First-principles data

- Zn₂GaAl₃O₈ [P1, No. 1], neutral zinc-site vacancy (site 1 of 2), 28-atom supercell, referenced to the pure elements: PBEsol E_f 5.76 eV
- cadmium metastannate (CdSnO₃) [Pnma, No. 62], (001) face, 8.3 Å thick: LAK EA 5.79 eV